compound & symmetry & functional & mean atoms-in-molecules (AIM) charge on Y [e] & mean atoms-in-molecules (AIM) charge on Mg [e] & mean atoms-in-molecules (AIM) charge on Co [e] \\
\hline
Y$_3$MgCo & P$\bar{1}$ & r²SCAN & 1.11 & -1.13 & -2.19 \\